Computed values

Compound; Space group; Case; Method; Remark; Result
Al₂Ti; Cmmm, no. 65; antisite titanium on the aluminum sublattice (Ti_Al), site of multiplicity 2 and symmetry mmm, lowest such form found, with the a axis shorter than b; RPBE + dilute-defect thermodynamics; not checked against measurements; "effective formation energy at 300 °C in the stoichiometric crystal 1.06 eV; Arrhenius formation energy at 300 °C in Al-rich material (0.2 at.% excess Al) 2.13 eV; Arrhenius formation energy at 300 °C in Ti-rich material (0.2 at.% excess Ti) -0.01 eV"
Al₃Zr; I4/mmm, no. 139; aluminum self-interstitial (Alᵢ), Al-Al dumbbell on Al's site, oriented about ⟨001⟩, D023 structure; r2SCAN + dilute-defect thermodynamics; not checked against measurements; "effective formation energy at 300 °C in the stoichiometric crystal 2.26 eV; Arrhenius formation energy at 300 °C in Al-rich material (0.2 at.% excess Al) 1.74 eV; Arrhenius formation energy at 300 °C in Zr-rich material (0.2 at.% excess Zr) 2.67 eV"